Computed values

According to CHGNet 0.3.0 (machine-learned potential), HfSnO4 (space group Cmmm) has a volume of 12.7 Å³/atom.